First-principles data

crystal & case & theory & remark & core-level Si 2p3/2 binding energy (from the vacuum level of the adsorbate-free surface, calibrated to one measured line) [eV] & core-level Si 2p3/2 binding-energy shift (relative to the substrate's own line) [eV] \\
\hline
2×1-reconstructed Si(100) slab with both atoms of every dimer singly H-terminated & surface Si atom (bonded to H and 2 Si, and to Si of the adsorbate; 0.6 Å above the adsorbate-free surface's top heavy atom) beside reacted SiCl2 (inserted into a surface Si-Si bond), surface concentration Γ = 0.85 nm⁻² & PBEsol ΔSCF on r²SCAN+rVV10 geometries & its lab check passed, but had no case like this; other products may be lower & 104.12 & 0.13 \\